Calculated properties

We ran DFT (PBEsol) on Sr_Ba in BaCaZn (P4/mmm) (25% Sr doping) and found that its density of states within about 0.4 eV of the Fermi level is 0.883 states/eV per atom.

We ran DFT (PBEsol) on Li_Mg in MgNi2Cu3 (P6/mmm) (1 out of 6) and found that its density of states within about 0.4 eV of the Fermi level is 0.785 states/eV per atom.